hexagonal YH₃O₃, (0001) slab, 8.7-Å-thick slab / DFT (LDA) / surface formation energy 1.03 J m-2
Cu₂GeS₃ in Cmc2₁, (010) slab, 9.6-Å-thick slab / DFT-HSE06 / surface formation energy 0.30 J m-2
TiSc₂SrO₆ in Pmn2₁, Y incorporated on the Sr sublattice, 1/4 substitution / DFT-r2SCAN / net spin magnetisation per cell 1 Bohr magnetons / largest single-site spin moment (m_max) 0.670 Bohr magnetons
Mo₅WTa in I4mm / DFT-r2SCAN / a-axis length 3.169 angstrom / unit-cell edge length c 22.25 angstrom
AuPdSb₂ in P-3m1 / MACE-MPA-0 (machine-learned potential) / softest optical mode frequency at q = 0 (negative if unstable) 46.11 cm^-1
Mg8Rh2Au in C2/m / MACE-MPA-0 (machine-learned potential) (remark: without LO-TO splitting) / maximum zone-center phonon frequency (no LO-TO splitting) 299 cm^-1
SnGaAg₂Ba in P4/nmm, (100) slab, 7.1-Å-thick slab / CHGNet 0.3.0 (machine-learned potential) / surface formation energy 0.31 J m-2
Y4N2S2Se in C2/m / PET-MAD-S 1.6+D3(BJ) (machine-learned potential) / softest optical mode frequency at q = 0 (negative if unstable) 101.0 cm^-1
MoWTa₂S₈ in P-6m2 / rev-vdW-DF2 / DOS near EF (about ±0.4 eV) 0.346 states/eV per atom
VTi₂Se₆ in C2/m / PBEsol+DMFT / highest long-lived on-site d-electron moment in the paramagnetic (PM) phase 1.077 Bohr magnetons / highest instantaneous on-site magnetic moment of the d electrons 2.028 Bohr magnetons / quasiparticle mass enhancement 1.779
CoIrSrO₆ in P312 / DFT-r2SCAN / DOS near EF (about ±0.4 eV) 0.590 states/eV per atom
SnGeS₂Se₂ in Cm / TM (remark: doubtful: it includes the strain energy of another functional's geometry) / enthalpy of formation -0.36 eV/atom